First-principles data

r²SCAN run on a-InGaZnO4 (cooling rate 3 K/ps), O atom (bonded to 1 In and 2 Ga; 3.86 Å from the defect) at interstitial H (charge -1; as a hydroxyl; nearest metals In at 2.5 Å, Zn at 2.6 Å, In at 2.6 Å, Ga at 2.8 Å and Zn at 2.8 Å) (remark: such values missed their lab check; a learned potential made the glass; it may ionize in a larger cell; metals trap two of the electrons, and in HSE06 such forms are almost never as stable as charge +1) finished: C_Q(¹⁷O) = 3.92 MHz, asymmetry η_Q of the quadrupole coupling tensor = 0.31